Simulation summary

We ran DFT (PBEsol) on a single Zr atom adsorbed on Rh(100) (remark: the same calculation in r2SCAN+rVV10 missed its lab check on metal adatoms) and found that its E_ad, free-atom reference (negative for exothermic adsorption) is -8.686 eV. When the gas-phase protolysis CoCl2 + HCOOH → Co(HCOO)Cl + HCl is calculated with PW6B95-D3(BJ)//ωB97X-D3(BJ) (remark: the same calculation in ωB97M-V missed its lab check on transition metals' reaction enthalpies), the reaction enthalpy ΔH_r (298 K) is 0.1 kJ mol⁻¹. When a B atom (bonded to 4 H, and to Si of the surface) of intact adsorbed BH3 on Si0.5Ge0.5(100)-(2×1) slab whose dimer atoms each carry one H (coverage 0.82 per nm²) is calculated with r2SCAN+rVV10 (remark: one random arrangement of the alloy), the B-H bond length (min) is 1.20 Å, the longest B-H bond distance is 1.31 Å, the B–Si(surf) bond length is 2.23 Å and the z − z(top heavy atom of the adsorbate-free surface) is 1.6 Å. When O vacancy (V_O) in an MIM stack of amorphous SiO2 with TiN(001) electrodes, 1.7 more O atoms/nm² (6.2 Å from the electrode's outer plane at interface 2, in the amorphous SiO2, at a site bonded to 2 Si, 8.6×10¹³ per cm²) is calculated with LAK (remark: one site in one model; not checked against measurements), the E_f at the electrode's E_F (O2 molecule reference) is 5.63 eV, the electrode scavenging energy for this O, substituting an interior N that is pushed to or towards the interface, negative if favorable is 3.43 eV, the O scavenging energy with this site's O substituting at an already empty N site in the electrode (negative = energy gain) is 1.11 eV and the energy cost of taking O from this site to the nearer interface (negative = energy gain) is 1.30 eV. When a Zn atom (neighbours O at 2.02, 2.07, 2.09, 2.09 and 2.31 Å; nearest metal Zn at 2.79 Å) in amorphous phase of In-Ga-Zn-O with 1:1:2 cation stoichiometry (defect-free, quenched sample 8) is calculated with LAK ΔSCF on r2SCAN geometries (remark: not checked against measurements; a learned potential made the glass), the core-electron binding energy shift ΔCEBE of Zn 2p from the Zn mean in the defect-free film is 0.19 eV. We ran DFT (PBEsol) on tetragonal (P42/nmc) Hf0.5Zr0.5O2 with Sr on 3.12% of the cation sites and W on 3.12% of the cation sites (stress-free, one quasi-random Hf15Zr15SrWO64 cell) (remark: the same calculation in r2SCAN+rVV10 missed its lab check; linear only in small fields) and found that its orientationally averaged static dielectric constant, clamped cell is 51.7, its lowest principal static dielectric constant at constant strain is 21.9, its intermediate principal component of the static permittivity tensor (clamped) is 55.4 and its highest principal component of the static clamped-strain permittivity is 77.9. We ran r2SCAN meta-GGA on Al on Zr's site next to Y on Hf's site in HfZrO4 [Pc] (polar orthorhombic phase, Hf and Zr in alternate (001) planes, charge -2) and found that its Bader charge of one O atom 1.0 Å from the defect center is -1.45 e, its Bader charge of one O atom 1.8 Å from the defect center is -1.40 e, its Bader charge of one O atom 2.4 Å from the defect center is -1.34 e, its Bader charge of one O atom 2.7 Å from the defect center is -1.35 e, its Bader charge of one O atom 2.8 Å from the defect center is -1.41 e and its Bader charge on a single O atom at 3.0 Å from the defect centre, the lower of 2 distinct values there is -1.42 e. When a Br substitutional on As in In3AlAs4 (indium aluminum arsenide) [#215] (an ordered alloy, in the growth that favours it most, with chemical potentials relative to the elements of -1.55 eV for Br and -0.72 eV for As) is calculated with r2SCAN+rVV10 with HSE06 band edges + a hydrogenic model with r2SCAN's band mass (remark: not checked against measurements), the E_form at the VBM (q = +1) is 0.94 eV and the E_form at the VBM (q = 0) is 1.97 eV.